r²SCAN predicts that tetragonal niobium(IV) oxide in #88 (at a temperature of 300 K) has a frequency below which heat is carried in 100 nm grains (50%) of 95 cm-1 and a frequency below which heat is carried in 100 nm grains (90%) of 250 cm-1.